DFT results

ordered Hf1.5Zr1.5O (P1) by r2SCAN => Hf–neighbour distance averaged over the 2 closest atoms 2.231 Å